With r²SCAN, we obtain for ordered Ga<sub>0.5</sub>Al<sub>0.5</sub>N (R3m) (+3.6% biaxial strain in the (0001) plane, other dimensions held) a total energy per atom referenced to zero strain of 42.23 meV/atom and a mean in-plane stress (negative in compression) of 16.11 GPa.
Calculations on strontium bismuth oxide (SrBi<sub>2</sub>O<sub>6</sub>) (P-31m) (+1.5% biaxial strain in the (10-10) plane) with GGA-PBEsol yield a total energy per atom referenced to zero strain of 2.582 meV/atom and a mean in-plane stress (negative in compression) of 1.703 GPa.
With LDA, we obtain for Sc<sub>4</sub>Se<sub>3</sub>SCl<sub>4</sub> (Fmm2) (-2% biaxial strain in the (001) plane) a total energy per atom referenced to zero strain of 8.708 meV/atom and a mean in-plane stress (negative in compression) of -3.186 GPa.
With r²SCAN, we obtain for Pb<sub>4</sub>CdSTe<sub>4</sub> (R-3m) (+1.6% biaxial strain in the (0001) plane) a total energy per atom referenced to zero strain of 3.372 meV/atom and a mean in-plane stress (negative in compression) of 1.050 GPa.
Calculations on magnesium lead iodide (MgPb<sub>2</sub>I<sub>6</sub>) (C2/m) (+3% uniaxial strain along [010], other dimensions held) with r²SCAN+D3(BJ) yield a total energy per atom referenced to zero strain of 3.404 meV/atom and an applied uniaxial stress (σ > 0 for tension) of 0.863 GPa.
Calculations on hafnium tin oxide (HfSn<sub>3</sub>O<sub>8</sub>) (P-4m2) (-1% uniaxial strain along [001]) with optB88-vdW yield a total energy per atom referenced to zero strain of 0.436 meV/atom and an applied uniaxial stress (σ > 0 for tension) of -1.072 GPa.
With rev-vdW-DF2, we obtain for platinum sulfide (PtS<sub>2</sub>) (P6<sub>3</sub>mc) (+1.6% biaxial strain in the (0001) plane) a total energy per atom referenced to zero strain of 5.985 meV/atom and a mean in-plane stress (negative in compression) of 3.223 GPa.
With r²SCAN+rVV10, we obtain for ordered Ge<sub>0.625</sub>Si<sub>0.375</sub> (Pm) (+3.6% biaxial strain in the (001) plane) a total energy per atom referenced to zero strain of 32.36 meV/atom and a mean in-plane stress (negative in compression) of 6.282 GPa.
Calculations on Ga<sub>5</sub>Al<sub>2</sub>P<sub>3</sub>Sb<sub>4</sub> (R3m) (+3% biaxial strain in the (0001) plane, other dimensions held) with r²SCAN yield a total energy per atom referenced to zero strain of 20.68 meV/atom and a mean in-plane stress (negative in compression) of 4.096 GPa.
With PET-OMat-S (machine-learned potential), we obtain for HZnOF (Pnma) (+1.5% shear strain between [100] and [010]) a total energy per atom referenced to zero strain of 0.205 meV/atom and a shear component of the stress tensor of 0.421 GPa.
With rev-vdW-DF2, we obtain for 2H-WS2 (P63/mmc) (-0.75% biaxial strain in the (0001) plane) a total energy per atom referenced to zero strain of 2.139 meV/atom and a mean in-plane stress (negative in compression) of -2.252 GPa.
Calculations on Li2CaMgBr4Cl2 (P1) (+1% uniaxial strain along [010]) with r²SCAN yield a total energy per atom referenced to zero strain of 0.278 meV/atom and an applied uniaxial stress (σ > 0 for tension) of 0.361 GPa.
With HISS, we obtain for YPdP (P63/mmc) (+3% biaxial strain in the (0001) plane) a total energy per atom referenced to zero strain of 31.88 meV/atom and a mean in-plane stress (negative in compression) of 8.597 GPa.
Calculations on α-B (R-3m) (-2.4% biaxial strain in the (0001) plane) with r²SCAN yield a total energy per atom referenced to zero strain of 15.82 meV/atom and a mean in-plane stress (negative in compression) of -15.44 GPa.
Calculations on In2Al3P4Sb (R3m) (+2% biaxial strain in the (11-20) plane) with LDA yield a total energy per atom referenced to zero strain of 8.276 meV/atom and a mean in-plane stress (negative in compression) of 2.805 GPa.
Calculations on In<sub>3</sub>GaSe<sub>2</sub>S<sub>2</sub> (R3m) (+3% uniaxial strain along [11-20], other dimensions held) with PET-OMat-S+D3(BJ) (machine-learned potential) yield a total energy per atom referenced to zero strain of 5.272 meV/atom and an applied uniaxial stress (σ > 0 for tension) of 2.076 GPa.